- trigonal ordered CdS$_{0.5}$Te$_{0.375}$Se$_{0.125}$ (P3m1): DFT (PBE) E$_f$ -0.5 eV per atom